Relaxed structures from a DFT study of P on In's site near the interface of Al2O3 on In-terminated InP(001)

They can include metastable forms and reference structures, such as a clean host or a free molecule. Learned potentials proposed many of the starting structures, and made any amorphous part.

A periodic cell (Al58H2In55O98P49, charge +1, net moment 1 μB), relaxed in HSE06:
262
Lattice="11.8136 0 0 0 11.8136 0 0.3338 0.4991 31.6408" pbc="T T T"
In 6.43 5.705 0.008
In 0.517 0.129 0.064
O 7.88 10.815 0.099
In 8.983 3.059 0.155
In 2.744 3.315 0.233
In 11.489 6.305 0.17
In 6.08 0.016 0.434
In 8.923 9.218 0.906
In 2.937 9.085 0.979
P 4.524 4.732 1.574
P 7.427 1.757 1.713
P 10.299 4.639 1.71
P 1.551 1.7 1.826
P 1.366 7.408 1.849
P 7.324 7.469 1.782
P 10.648 10.762 1.867
P 4.558 10.618 2.047
In 8.979 0.291 3.215
In 11.836 3.183 3.195
In 5.912 3.255 3.153
In 3.07 6.066 3.224
In 8.858 6.08 3.264
In 0.054 9.1 3.321
In 2.987 0.318 3.389
In 5.986 8.974 3.377
P 1.561 4.609 4.704
P 10.374 7.569 4.731
P 7.514 10.556 4.705
P 4.552 1.764 4.758
P 10.386 1.755 4.766
P 7.394 4.624 4.755
P 4.436 7.566 4.801
P 1.563 10.547 4.804
In 6.015 0.215 6.183
In 11.857 0.229 6.211
In 3.03 3.18 6.232
In 8.9 3.189 6.233
In 0.087 6.111 6.173
In 5.96 6.109 6.243
In 8.942 9.074 6.216
In 3.015 9.084 6.278
P 1.542 1.695 7.696
P 7.46 1.684 7.72
P 4.504 4.638 7.743
P 10.408 4.663 7.689
P 1.53 7.581 7.714
P 7.452 7.605 7.703
P 10.411 10.539 7.717
P 4.528 10.57 7.698
In 3.025 0.22 9.154
In 8.937 0.206 9.18
In 6.009 3.174 9.202
In 11.875 3.176 9.153
In 3.02 6.122 9.18
In 8.944 6.138 9.168
In 11.868 9.045 9.193
In 5.979 9.08 9.174
P 4.499 1.696 10.644
P 1.536 10.555 10.638
P 10.433 1.683 10.661
P 1.522 4.657 10.656
P 7.51 4.664 10.699
P 4.518 7.577 10.659
P 10.413 7.554 10.721
P 7.463 10.54 10.664
In 5.993 0.236 12.098
In 11.895 0.205 12.149
In 3.007 3.174 12.084
In 8.997 3.159 12.145
In 2.999 9.05 12.066
In 8.919 9.057 12.141
In 6.005 6.133 12.163
In 11.915 6.09 12.206
P 4.484 10.527 13.492
P 1.504 1.776 13.599
P 7.439 1.778 13.568
P 4.466 4.644 13.585
P 1.51 7.657 13.641
P 10.357 10.565 13.618
P 7.524 7.554 13.679
P 10.514 4.539 13.864
In 3.04 0.243 14.898
In 8.956 0.367 15.018
In 2.926 6.064 15.015
In 6.009 9.161 14.978
In 5.921 3.182 15.074
In 11.752 9.049 15.124
P 11.808 3.262 15.217
In 8.946 6.052 15.252
P 4.622 1.482 16.45
P 4.549 7.556 16.412
P 1.396 10.755 16.365
P 7.313 10.834 16.446
P 10.494 1.919 16.522
P 1.303 4.609 16.509
P 7.367 4.595 16.662
P 10.461 7.486 16.754
In 2.922 9.091 17.437
In 8.777 9.149 17.541
In 2.984 2.917 17.626
In 6.252 6.467 17.978
In 0.328 0.477 18.136
In 8.797 3.071 18.184
O 1.443 7.931 18.36
In 6.04 0.37 18.471
In 0.296 6.22 18.505
O 7.239 8.147 18.572
O 1.475 2.056 18.778
O 7.793 1.434 19.116
O 4.358 3.331 19.12
H 9.651 4.113 19.262
O 2.675 10.119 19.286
O 8.594 10.245 19.349
O 4.279 0.686 19.724
O 3.348 5.997 19.652
Al 1.296 8.998 19.745
O 5.62 10.285 19.797
O 0.649 4.62 19.885
Al 7.107 9.307 19.922
Al 4.546 4.815 19.992
O 6.029 5.812 19.956
O 11.42 9.373 20.024
O 11.443 11.84 20.004
Al 1.073 2.94 20.238
Al 10.066 10.669 20.32
Al 3.948 10.851 20.308
O 11.633 6.937 20.606
Al 4.33 2.228 20.732
Al 7.929 1.425 20.948
O 11.361 2.486 20.992
O 6.211 2.177 21.078
Al 3.036 6.789 21.136
O 2.214 8.306 21.093
O 2.545 2.932 21.219
O 9.488 0.449 21.331
Al 0.376 5.499 21.394
O 7.105 8.224 21.367
Al 6.149 6.702 21.533
Al 10.918 8.348 21.506
O 4.702 3.994 21.567
O 9.511 9.535 21.581
O 8.49 3.062 21.673
Al 11.315 0.823 21.807
O 3.131 10.635 21.959
Al 10.208 3.262 22.134
Al 6.641 3.661 22.107
O 2.044 5.634 22.109
O 4.487 6.889 22.125
O 7.261 11.954 22.112
O 4.234 1.143 22.313
O 10.862 4.891 22.403
O 1.195 0.898 22.525
O 6.863 5.423 22.539
Al 3.001 4.068 22.587
O 9.816 7.388 22.63
Al 2.116 9.24 22.618
Al 8.418 8.559 22.671
O 0.3 9.033 22.683
Al 5.905 1.045 22.802
Al 8.906 11.507 23.001
Al 2.805 12.117 22.98
O 10.806 11.439 23.177
O 10.922 2.268 23.419
O 6.447 2.647 23.541
Al 10.179 6.029 23.663
O 1.55 3.714 23.754
O 2.846 8.09 23.773
O 8.491 9.97 23.841
Al 0.988 2.022 23.948
O 4.093 4.735 23.857
Al 3.769 6.549 23.977
O 7.555 7.694 24.009
Al 11.73 10.211 23.972
O 8.77 1.101 24.142
Al 7.157 6.006 24.242
O 1.75 10.321 24.213
O 8.862 5.186 24.44
O 2.737 1.218 24.522
O 6.097 0.415 24.568
O 11.663 6.35 24.593
Al 7.266 1.725 24.783
Al 1.123 5.093 24.867
O 5.268 6.832 24.855
Al 10.22 1.637 25.105
Al 2.361 8.961 25.238
Al 8.129 8.949 25.282
O 12.008 1.416 25.399
Al 4.971 4.544 25.383
O 6.712 4.741 25.401
O 2.563 5.938 25.373
O 10.954 9.562 25.406
O 6.321 9.562 25.583
O 9.403 7.579 25.739
Al 8.447 4.126 25.898
Al 11.321 7.762 25.872
O 10.153 3.321 25.968
Al 3.639 1.387 26.052
O 4.551 2.955 26.119
Al 5.371 8.158 26.052
Al 6.036 11.239 26.053
O 7.771 2.488 26.224
O 3.691 8.741 26.348
O 0.989 4.277 26.446
O 1.205 8.311 26.367
O 9.681 0.464 26.486
O 4.526 11.815 26.728
O 8.556 9.716 26.883
Al 10.229 10.518 26.882
Al 0.702 0.975 26.99
O 4.454 5.315 27.003
Al 2.574 5.078 27.139
Al 11.363 3.592 27.24
O 11.056 6.539 27.199
Al 9.291 6.643 27.23
O 6.529 7.447 27.241
O 12.019 11.175 27.236
O 2.344 1.429 27.295
O 8.603 5.049 27.433
O 6.892 12.084 27.404
Al 8.381 1.289 27.588
Al 2.565 8.082 27.737
Al 4.769 3.638 27.884
O 11.497 1.995 28.038
O 1.893 6.423 28.098
Al 7.638 8.859 28.246
Al 5.521 6.319 28.259
O 3.029 3.783 28.356
O 10.788 9.425 28.415
O 4.127 7.542 28.524
Al 5.355 12.17 28.533
O 4.847 2.071 28.619
O 6.12 4.621 28.632
Al 12.055 6.134 28.557
O 6.074 9.674 28.627
O 8.523 2.682 28.739
O 8.817 7.474 28.654
O 11.649 4.429 28.817
O 1.973 9.525 28.84
Al 0.382 10.368 28.767
Al 3.029 1.915 28.927
Al 7.846 4.254 28.908
O 9.185 12.135 29.038
O 3.661 11.94 29.322
Al 10.639 1.224 29.418
Al 5.149 8.544 29.559
Al 9.991 8.399 29.67
O 8.463 9.545 29.746
O 11.457 7.107 29.815
O 6.076 7.074 29.937
O 11.773 11.712 29.899
Al 3.003 10.497 29.955
Al 8.019 11.205 29.982
O 6.422 12.03 30.023
O 1.711 2.144 30.138
Al 0.549 3.491 30.174
O 8.087 4.818 30.626
O 10.881 2.493 30.72
O 4.146 9.363 30.7
H 4.255 3.052 30.843
O 1.264 4.725 31.206
O 10.351 8.435 31.425
O 2.109 10.835 31.423

A periodic cell (Al58H2In55O98P49), relaxed in HSE06:
262
Lattice="11.8136 0 0 0 11.8136 0 0.3338 0.4991 31.6408" pbc="T T T"
In 6.417 5.72 0.012
In 0.502 0.148 0.07
O 7.857 10.834 0.103
In 8.972 3.08 0.159
In 2.734 3.334 0.241
In 11.489 6.315 0.172
In 6.062 0.043 0.435
In 8.906 9.232 0.892
In 2.916 9.107 0.975
P 4.503 4.759 1.569
P 7.403 1.787 1.705
P 10.278 4.666 1.705
P 1.527 1.726 1.823
P 1.346 7.433 1.845
P 7.299 7.494 1.77
P 10.621 10.786 1.853
P 4.531 10.647 2.036
In 8.951 0.315 3.204
In 11.809 3.211 3.193
In 5.887 3.281 3.151
In 3.045 6.09 3.222
In 8.831 6.108 3.258
In 11.838 9.127 3.313
In 2.958 0.34 3.387
In 5.958 9.002 3.367
P 4.517 1.795 4.745
P 10.354 1.782 4.746
P 1.524 4.645 4.694
P 7.363 4.657 4.742
P 10.339 7.604 4.716
P 7.481 10.586 4.687
P 4.402 7.598 4.783
P 1.527 10.575 4.792
In 5.977 0.245 6.172
In 11.816 0.256 6.201
In 2.983 3.204 6.22
In 8.877 3.224 6.218
In 5.92 6.139 6.232
In 11.865 6.155 6.17
In 8.905 9.106 6.209
In 2.973 9.105 6.268
P 1.491 1.723 7.676
P 7.434 1.718 7.681
P 4.441 4.677 7.711
P 10.379 4.701 7.668
P 1.475 7.634 7.715
P 7.405 7.641 7.676
P 4.476 10.602 7.669
P 10.372 10.573 7.701
In 2.956 0.228 9.139
In 5.965 3.209 9.142
In 8.909 6.182 9.142
In 8.898 0.243 9.167
In 11.843 3.218 9.15
In 2.952 6.148 9.173
In 5.922 9.113 9.152
In 11.821 9.107 9.222
P 4.48 1.697 10.553
P 10.371 1.748 10.634
P 7.431 4.717 10.614
P 4.433 7.631 10.618
P 7.41 10.574 10.615
P 1.486 4.675 10.666
P 10.365 7.591 10.701
P 1.472 10.627 10.691
In 3.085 3.207 12.012
In 5.913 0.231 12.065
In 8.866 3.202 12.088
In 5.963 6.21 12.094
In 2.901 9.036 12.1
In 8.87 9.119 12.116
In 11.803 0.319 12.19
In 11.825 6.093 12.218
P 7.327 1.787 13.486
P 4.511 4.678 13.512
P 4.419 10.52 13.473
P 1.65 1.833 13.61
P 7.398 7.665 13.612
P 10.282 10.643 13.584
P 10.271 4.625 13.727
P 1.423 7.632 13.674
In 2.808 5.885 14.949
In 8.828 0.425 14.994
In 5.884 9.157 15.02
In 3.072 12.013 14.981
In 5.938 3.241 15.059
In 11.589 9.063 15.102
P 1.42 3.366 15.2
In 8.865 6.228 15.167
P 11.144 3.775 15.612
P 4.666 1.513 16.447
P 10.409 1.855 16.39
P 4.439 7.483 16.416
P 1.342 10.701 16.373
P 7.226 10.831 16.439
P 7.416 4.626 16.618
P 10.434 7.514 16.71
In 2.803 9.005 17.51
In 8.768 9.164 17.484
In 2.933 2.872 17.58
In 6.277 6.464 17.909
In 8.864 2.959 18.085
In 1.843 5.523 18.201
In 6.058 0.365 18.441
O 1.444 7.592 18.352
O 7.23 8.141 18.549
In 1.137 11.676 18.715
O 1.563 1.89 18.861
O 7.774 1.396 19.13
O 4.355 3.3 19.152
O 2.757 10.324 19.172
H 9.543 3.971 19.303
O 8.605 10.214 19.366
O 3.396 5.968 19.689
O 4.352 0.685 19.758
Al 0.797 8.175 19.84
O 5.643 10.242 19.836
O 0.809 4.56 19.892
O 6.051 5.829 19.938
Al 7.124 9.285 19.899
Al 4.636 4.769 19.999
O 11.206 9.189 19.964
Al 1.135 2.855 20.266
Al 10.06 10.641 20.338
Al 4.02 10.846 20.313
O 11.62 11.631 20.272
Al 4.364 2.213 20.748
Al 7.952 1.412 20.937
O 11.759 7.007 20.874
O 11.411 2.436 21.006
O 2.22 8.3 20.965
O 6.236 2.173 21.123
Al 3.09 6.811 21.183
O 9.527 0.455 21.309
O 2.595 2.882 21.278
Al 0.443 5.441 21.364
O 7.139 8.222 21.373
Al 6.197 6.695 21.513
O 4.744 4.007 21.592
Al 10.821 8.386 21.636
O 8.513 3.047 21.698
O 9.487 9.637 21.712
Al 11.356 0.775 21.846
O 3.154 10.627 21.939
Al 10.24 3.229 22.11
Al 6.699 3.651 22.127
O 2.113 5.622 22.112
O 4.545 6.912 22.126
O 7.296 11.952 22.129
O 4.266 1.112 22.347
O 10.882 4.878 22.349
O 6.906 5.428 22.538
Al 2.101 9.254 22.509
O 1.225 0.884 22.578
Al 3.048 4.054 22.602
O 9.743 7.399 22.671
Al 8.354 8.599 22.727
O 0.292 9.108 22.668
Al 5.941 1.053 22.808
Al 8.923 11.491 23.001
Al 2.834 12.091 23.017
O 10.803 11.485 23.264
O 10.953 2.298 23.441
O 6.469 2.662 23.57
Al 10.2 5.998 23.615
O 2.812 8.082 23.691
O 1.572 3.729 23.763
O 4.111 4.747 23.873
O 8.451 9.994 23.908
Al 1.018 2.035 23.964
Al 3.76 6.554 23.977
Al 11.767 10.261 24
O 8.787 1.111 24.143
O 7.513 7.713 24.055
Al 7.201 6.005 24.237
O 1.787 10.349 24.189
O 8.89 5.192 24.438
O 2.764 1.235 24.547
O 6.119 0.425 24.587
O 11.658 6.354 24.572
Al 7.292 1.73 24.794
Al 1.128 5.105 24.863
O 5.236 6.833 24.884
Al 10.244 1.639 25.091
Al 2.364 8.954 25.175
Al 8.11 8.963 25.329
O 12.03 1.44 25.417
Al 4.993 4.593 25.397
O 6.738 4.774 25.416
O 2.559 5.965 25.369
O 10.964 9.578 25.408
O 6.31 9.579 25.624
O 9.393 7.607 25.763
Al 8.469 4.136 25.904
Al 11.312 7.776 25.857
O 10.165 3.33 25.973
Al 3.656 1.422 26.07
O 4.563 2.996 26.135
Al 5.365 8.165 26.063
Al 6.044 11.263 26.07
O 7.78 2.505 26.237
O 1.209 8.321 26.323
O 3.681 8.762 26.304
O 0.997 4.302 26.449
O 9.691 0.481 26.494
O 4.539 11.849 26.753
O 8.559 9.74 26.914
Al 10.234 10.536 26.884
Al 0.715 0.996 27.006
O 4.455 5.347 27.017
Al 2.578 5.106 27.141
Al 11.372 3.608 27.24
O 11.062 6.561 27.194
Al 9.296 6.663 27.244
O 12.026 11.195 27.237
O 2.355 1.459 27.312
O 6.541 7.467 27.25
O 8.62 5.064 27.44
O 6.9 12.107 27.42
Al 8.391 1.308 27.593
Al 2.562 8.118 27.702
Al 4.771 3.667 27.891
O 11.504 2.017 28.049
O 1.897 6.459 28.09
Al 5.524 6.344 28.261
Al 7.648 8.875 28.27
O 3.031 3.817 28.367
O 10.796 9.442 28.419
O 4.135 7.592 28.486
Al 5.356 12.207 28.539
O 4.847 2.105 28.634
O 6.13 4.644 28.627
Al 12.062 6.159 28.553
O 8.54 2.702 28.749
O 8.823 7.487 28.673
O 6.095 9.694 28.663
O 11.654 4.454 28.814
O 1.977 9.554 28.821
Al 0.383 10.394 28.77
Al 3.031 1.948 28.943
Al 7.854 4.273 28.909
O 9.182 12.153 29.047
O 3.664 11.97 29.336
Al 10.63 1.251 29.421
Al 5.141 8.566 29.56
Al 10.004 8.418 29.679
O 11.464 7.127 29.814
O 8.479 9.564 29.766
O 6.047 7.084 29.941
Al 2.998 10.521 29.949
O 11.768 11.738 29.897
Al 8.007 11.223 29.984
O 6.417 12.062 30.025
O 1.706 2.17 30.144
Al 0.542 3.515 30.176
O 8.08 4.841 30.625
O 10.875 2.52 30.723
O 4.129 9.378 30.697
H 4.24 3.059 30.852
O 1.257 4.752 31.205
O 10.358 8.45 31.433
O 2.089 10.85 31.409

A periodic cell (Al58H2In55O98P49, charge -1, net moment 1 μB), relaxed in HSE06:
262
Lattice="11.8136 0 0 0 11.8136 0 0.3338 0.4991 31.6408" pbc="T T T"
In 6.417 5.719 0.019
In 0.497 0.148 0.078
O 7.845 10.829 0.105
In 8.971 3.08 0.162
In 2.734 3.328 0.248
In 11.489 6.314 0.177
In 6.055 0.047 0.436
In 8.898 9.23 0.892
In 2.912 9.111 0.98
P 4.495 4.762 1.567
P 7.396 1.791 1.703
P 10.27 4.668 1.706
P 1.517 1.727 1.827
P 1.34 7.439 1.844
P 7.29 7.496 1.77
P 10.611 10.787 1.851
P 4.523 10.654 2.038
In 8.941 0.317 3.207
In 11.798 3.213 3.198
In 5.876 3.283 3.155
In 3.033 6.092 3.224
In 8.82 6.11 3.262
In 11.827 9.13 3.317
In 2.947 0.341 3.394
In 5.948 9.005 3.37
P 4.504 1.799 4.744
P 10.34 1.786 4.743
P 1.509 4.65 4.689
P 7.349 4.661 4.74
P 10.327 7.607 4.713
P 7.469 10.59 4.683
P 4.388 7.603 4.778
P 1.513 10.577 4.792
In 5.963 0.246 6.176
In 11.8 0.26 6.206
In 2.967 3.212 6.222
In 8.862 3.227 6.223
In 5.901 6.142 6.235
In 11.847 6.154 6.176
In 8.889 9.109 6.211
In 2.957 9.106 6.276
P 1.47 1.738 7.668
P 7.415 1.722 7.676
P 4.421 4.682 7.707
P 10.354 4.706 7.669
P 1.46 7.629 7.708
P 7.384 7.648 7.668
P 4.459 10.608 7.665
P 10.354 10.577 7.695
In 2.94 0.248 9.136
In 5.946 3.214 9.147
In 8.878 0.247 9.169
In 11.819 3.224 9.161
In 2.93 6.146 9.187
In 8.875 6.186 9.152
In 5.901 9.114 9.158
In 11.802 9.102 9.218
P 4.457 1.714 10.551
P 10.343 1.752 10.63
P 7.389 4.729 10.619
P 4.418 7.63 10.614
P 7.387 10.582 10.609
P 1.461 4.676 10.671
P 10.34 7.594 10.688
P 1.455 10.632 10.653
In 3.06 3.216 12.046
In 5.889 0.243 12.065
In 8.833 3.214 12.085
In 5.903 6.193 12.14
In 2.883 9.052 12.081
In 8.844 9.115 12.112
In 11.781 0.295 12.169
In 11.806 6.105 12.229
P 7.284 1.813 13.484
P 4.422 10.511 13.464
P 1.631 1.755 13.562
P 4.399 4.736 13.574
P 1.4 7.677 13.629
P 7.38 7.664 13.607
P 10.238 10.659 13.571
P 10.232 4.634 13.715
In 8.799 0.454 14.986
In 5.874 3.277 15.049
In 5.899 9.182 15.032
In 3.052 11.989 14.976
P 1.373 3.307 15.101
In 2.63 5.911 15.093
In 11.573 9.072 15.062
In 8.841 6.231 15.171
P 11.144 3.745 15.567
P 4.63 1.519 16.437
P 10.365 1.865 16.39
P 4.478 7.541 16.408
P 1.329 10.68 16.374
P 7.241 10.85 16.448
P 7.374 4.64 16.616
P 10.432 7.525 16.688
In 2.816 8.999 17.512
In 8.778 9.174 17.485
In 2.929 2.904 17.595
In 6.265 6.505 17.904
In 8.831 2.986 18.068
In 1.88 5.493 18.151
In 6.047 0.403 18.407
O 1.471 7.566 18.365
O 7.283 8.131 18.578
In 1.14 11.666 18.706
O 1.578 1.86 18.879
O 7.766 1.407 19.134
O 4.438 3.257 19.168
O 2.751 10.316 19.182
H 9.518 3.976 19.303
O 8.616 10.221 19.379
O 3.428 5.942 19.68
O 4.379 0.66 19.773
Al 0.81 8.157 19.838
O 0.812 4.556 19.892
O 6.074 5.831 19.941
Al 7.138 9.283 19.909
O 5.638 10.194 19.86
Al 4.675 4.747 19.986
O 11.215 9.174 19.971
Al 1.151 2.854 20.258
Al 10.073 10.632 20.341
Al 4.031 10.822 20.311
O 11.631 11.612 20.282
Al 4.385 2.2 20.743
Al 7.963 1.407 20.935
O 11.772 7.003 20.892
O 11.43 2.428 21.015
O 2.235 8.284 20.97
O 6.25 2.159 21.148
Al 3.113 6.794 21.161
O 9.54 0.456 21.316
O 2.616 2.883 21.273
Al 0.461 5.433 21.358
O 7.158 8.218 21.39
Al 6.211 6.693 21.511
O 4.77 4.011 21.599
Al 10.836 8.383 21.642
O 8.525 3.045 21.705
O 9.506 9.639 21.728
Al 11.372 0.763 21.836
O 3.162 10.622 21.948
Al 10.254 3.224 22.109
Al 6.706 3.651 22.131
O 2.134 5.619 22.11
O 4.556 6.915 22.13
O 7.313 11.947 22.14
O 4.276 1.114 22.358
O 10.899 4.873 22.351
O 6.924 5.429 22.544
Al 2.115 9.244 22.506
O 1.234 0.882 22.584
Al 3.072 4.053 22.593
O 9.757 7.398 22.684
Al 8.367 8.598 22.735
O 0.306 9.107 22.676
Al 5.956 1.058 22.804
Al 8.938 11.489 23.002
Al 2.846 12.091 23.018
O 10.817 11.491 23.274
O 10.963 2.312 23.457
O 6.483 2.668 23.581
Al 10.221 5.991 23.611
O 2.823 8.085 23.701
O 1.589 3.728 23.764
O 4.122 4.751 23.873
O 8.463 9.994 23.918
Al 1.024 2.038 23.963
Al 3.771 6.556 23.96
Al 11.781 10.263 24.003
O 7.522 7.713 24.07
O 8.8 1.108 24.152
Al 7.232 6 24.234
O 1.796 10.352 24.204
O 8.912 5.191 24.446
O 6.13 0.428 24.592
O 2.773 1.236 24.551
O 11.671 6.351 24.578
Al 7.305 1.73 24.795
Al 1.143 5.101 24.861
O 5.232 6.828 24.896
Al 10.257 1.641 25.091
Al 2.373 8.957 25.181
Al 8.118 8.964 25.335
O 12.042 1.444 25.424
Al 5.003 4.623 25.399
O 6.752 4.786 25.424
O 2.571 5.961 25.375
O 10.976 9.58 25.413
O 6.316 9.582 25.633
O 9.403 7.612 25.774
Al 8.479 4.136 25.91
Al 11.322 7.775 25.859
O 10.17 3.329 25.985
Al 3.666 1.436 26.068
O 4.569 3.015 26.138
Al 5.37 8.166 26.063
Al 6.051 11.268 26.072
O 7.785 2.507 26.242
O 1.218 8.321 26.33
O 3.689 8.768 26.314
O 9.703 0.483 26.504
O 1.005 4.304 26.453
O 4.549 11.862 26.757
O 8.567 9.743 26.92
Al 10.244 10.537 26.884
Al 0.727 0.999 27.009
O 4.463 5.359 27.03
Al 2.585 5.112 27.14
Al 11.383 3.608 27.244
O 11.072 6.562 27.199
Al 9.307 6.664 27.249
O 12.037 11.198 27.243
O 2.366 1.468 27.315
O 6.544 7.475 27.26
O 8.629 5.067 27.446
O 6.909 12.107 27.426
Al 8.399 1.31 27.595
Al 2.569 8.122 27.707
Al 4.777 3.677 27.891
O 11.515 2.018 28.056
O 1.906 6.462 28.096
Al 5.528 6.351 28.271
Al 7.655 8.876 28.274
O 3.038 3.825 28.372
O 10.805 9.444 28.424
O 4.138 7.599 28.5
Al 5.361 12.218 28.538
O 4.855 2.115 28.635
O 6.136 4.65 28.634
Al 12.071 6.16 28.557
O 8.831 7.488 28.678
O 6.108 9.699 28.679
O 8.544 2.705 28.753
O 11.66 4.456 28.818
O 1.984 9.559 28.827
Al 0.391 10.398 28.775
Al 3.038 1.958 28.945
Al 7.859 4.277 28.913
O 9.183 12.158 29.056
O 3.67 11.977 29.338
Al 10.635 1.253 29.424
Al 5.149 8.572 29.57
Al 10.011 8.42 29.682
O 11.472 7.13 29.818
O 8.489 9.568 29.769
O 6.052 7.089 29.95
O 11.77 11.74 29.902
Al 3.006 10.529 29.953
Al 8.004 11.225 29.985
O 6.418 12.072 30.026
O 1.711 2.175 30.145
Al 0.545 3.516 30.18
O 8.083 4.844 30.629
O 10.878 2.521 30.726
O 4.136 9.388 30.704
H 4.241 3.039 30.868
O 1.259 4.753 31.209
O 10.358 8.448 31.437
O 2.091 10.857 31.41
